With HSEsol, we obtain for tetragonal MnFe₂Ru (I4/mmm, #139) a DOS near EF (about ±0.2 eV) of 0.946 states/eV per atom and an average vF of 4.126 10⁵ m/s.
With PBEsol, we obtain for L1₂-ordered Pt₃Ag ((001) plane strained biaxially by +2.4%, remaining dimensions unchanged) a theoretical E_gap of 0.00 eV.
Calculations on tetragonal Ag₂Bi₂O₂SSe (P4mm, #99) with r2SCAN yield a harmonic average of the effective mass of holes over crystal directions of 0.468 m_e.
Calculations on Ba2SnGe (Amm2) (+2.25% biaxial strain in the (001) plane) with HSE06 yield a mean atomic volume of 37.6 Å3/atom.
With rVV10, we obtain for triclinic CuC₂N₂O₂ (P1̄, #2) (remark: not the ground state) a largest on-site spin moment of 0.588 μ_B.
Calculations on SnGe4SSe4 (R3m) (-1% uniaxial strain along [0001]) with LDA (remark: doubtful: it relaxed to a cell whose proportions differ from the given one's by over 8%) yield a theoretical minimum vertical band gap of 0.360 eV.
With HSE06, we obtain for LuCo (P21/m) (remark: doubtful: it relaxed to a cell whose proportions differ from the given one's by over 8%) a theoretical E_gap of 0.00 eV.
Calculations on monoclinic Sr₂P₂O₇ (C2/m, #12) with PBEsol (remark: without LO-TO splitting) yield a highest phonon wavenumber at q = 0 (without LO–TO splitting) of 1074 cm⁻¹.
Calculations on Sc4Ir3 (R-3m) with r2SCAN yield a phonon contribution to the basal-plane electrical resistivity at 300 K of 25.29 μΩ-cm, an e-ph resistivity at 300 K (I ∥ c) of 22.20 μΩ-cm, a λ of 0.291 and an electron MFP at 300 K of 7.079 nm.
With HSE12s, we obtain for alpha-NSe a theoretical minimum vertical band gap of 2.774 eV.
Calculations on trigonal ZrNbCSi (P3̄m1, #164) with PBEsol yield a bulk elastic modulus of 188 GPa.
Calculations on hexagonal Zr₃C₂As (P6₃/mmc, #194) with r²SCAN+D3(BJ) yield a mean atomic volume of 15.1 Å3/atom.
With PBEsol, we obtain for Ca3Pd2 (Immm) a lowest zone-centre optic mode frequency (negative when imaginary) of 61.99 cm⁻¹, a λ of 0.217 and an electron MFP at 300 K of 12.62 nm.
With HSE06, we obtain for EuLaZn3In (P3m1) a vt (polycrystal) of 1.901 km/s and a θD from elastic constants of 212.9 K.
With SevenNet-0 (machine-learned potential), we obtain for orthorhombic Ti₂NiB₂ (Cmmm, #65) a formation energy per atom of -0.83 eV per atom.
With CAM-B3LYP, we obtain for monoclinic Ca₂AgAuO₄ (C2/m, #12) a lowest zone-centre optic mode frequency (negative when imaginary) of 73.30 cm⁻¹.
Calculations on cubic Ni₂CuIn (Fm3̄m, #225) with HSE06 yield a theoretical E_gap of 0.00 eV.
Calculations on orthorhombic YZrZn₂ (Amm2, #38) with PET-MAD-S 1.6 (machine-learned potential) yield a formation energy per atom of -0.29 eV per atom.
With r²SCAN+rVV10, we obtain for trigonal NbPt₂S₂Se₄ (P3m1, #156) a formation energy per atom of -0.65 eV per atom.
With SOGGA11, we obtain for delta′-Ti2N (I41/amd) a DOS near EF (about ±0.2 eV) of 0.432 states/eV per atom.
Calculations on Li2O (P42/mnm) (-3.6% biaxial strain in the (110) plane) with r²SCAN+D3(BJ)-ATM yield a static εr of 7.0. In experiments on unstrained Li2O (Fm-3m), the static permittivity is 6 (at 7-15 GHz, before irradiation, microwave cavity perturbation).
Calculations on Nb3V2Zn (Cmmm) with r2SCAN yield a DOS near EF (about ±0.4 eV) of 1.162 states/eV per atom, a Γ-point frequency of the computational cell's topmost phonon branch of 261.9 cm⁻¹ and an alloy formation enthalpy from the Cmmm parent compounds V₅Zn and Nb₅Zn of 35.17 meV per atom.
Calculations on rhombohedral La₂PtAu (R3̄m, #166) with PBEsol yield a bulk elastic modulus of 71 GPa.
Calculations on cubic V₃Ni (Pm3̄n, #223) with PBEsol yield a νH of 0.295, a polycrystalline longitudinal elastic wave velocity vl of 7.051 km/s, a vt (polycrystal) of 3.800 km/s and a θD from elastic constants of 548.2 K.
Calculations on monoclinic ZnSiPSb (Cc, #9) ((001) plane strained biaxially by -1.5%) with HISS+SOC yield a theoretical E_gap of 1.67 eV.
Calculations on rhombohedral ScGaF₆ (R3̄, #148) with PBEsol yield an elastic stiffness c33 of 80.32 GPa, an elastic stiffness c44 of 35.27 GPa, a νH of -0.070, a polycrystalline longitudinal elastic wave velocity vl of 4.055 km/s, a vt (polycrystal) of 2.960 km/s and a θD from elastic constants of 393.8 K.
Calculations on trigonal TiSnTe₄ (P3m1, #156) ((0001) plane strained biaxially by -1.5%) with HSE06 yield a DOS near EF (about ±0.2 eV) of 0.266 states/eV per atom.
With MACE-MPA-0 (machine-learned potential), we obtain for monoclinic Ba₈P₄SO (C2/m, #12) a mean atomic volume of 35.3 Å3/atom.
With HSE06, we obtain for Mg3HgTe4 (P-43m) (remark: doubtful: it includes the strain energy of another functional's geometry) an alloy formation enthalpy from the F4̄3m parent compounds HgTe and MgTe of 5.625 meV per atom.
Calculations on hexagonal MoRu₂ (P6₃/mmc, #194) with r2SCAN yield a unit cell dimension a of 2.741 Å, a c of 13.08 Å, a ρ of 11.63 g/cm³ and an average distance from each atom to its closest neighbor of 2.679 Å.
With HSE06, we obtain for trigonal BaFeAsO₆ (P312, #149) (lattice parameters set to BaRuAsO₆ values) a largest on-site spin moment of 2.913 μ_B.
With r2SCAN, we obtain for tetragonal IrRhPt₁₀ (I4/mmm, #139) (at p = 4.5 GPa) a DOS near EF (about ±0.4 eV) of 1.398 states/eV per atom.